hybrid DFT (HSE06) gives bismuth-site beryllium in rhombohedral Bi₂Te₃ a Be–Te nearest-neighbour bond length for charge -1 of 2.40 angstrom and a displacement of Be from the lattice site in charge state -1 of 1.19 angstrom.

hybrid DFT (HSE06) gives zinc-site beryllium in ZnTe a Be–Te nearest-neighbour bond length for charge 0 of 2.47 angstrom and a displacement of Be from the lattice site in charge state 0 of 0.03 angstrom.